Calculated properties

Q: What does HSE06 ΔSCF on r2SCAN geometries give for S at the O position next to Ba at the Hf position in monoclinic HfO$_2$ in P2$_1$/c, No. 14 (charge -2, on the O site with 3 Hf at 2.04 to 2.14 Å, atom: S with 4 Hf at 2.40 to 3.22 Å, 9 O at 2.63 to 3.07 Å and 1 Ba at 2.87 Å, part of the defect) (remark: such values missed their lab check, which had only other elements)?
A: The S 2p XPS chemical shift vs. S on the O site (q = 0) is -0.63 eV.

Task: estimate the HSE06 ΔSCF on r2SCAN geometries result for S at the P position next to Cd at the In position in InP (charge 0, atom: S with 3 In at 2.60 Å and 1 Cd at 2.70 Å, part of the defect) (remark: such values missed their lab check, which had only other elements; one k-point can split like atoms by about 0.3 eV).
Answer: S 2p XPS chemical shift vs. S on the P site (q = +1) -0.43 eV

Q: What does PBEsol ΔSCF on r2SCAN geometries give for Cl at the S position in zinc-blende ZnS in F$\bar{4}$3m, No. 216 (charge +1, atom: S with 4 Zn at 2.29 to 2.36 Å, 3.8 Å from the defect) (remark: such values missed their lab check, which had only other elements)?
A: The E$_B$(S 2p) − E$_B$(S 2p, perfect crystal) is 0.43 eV.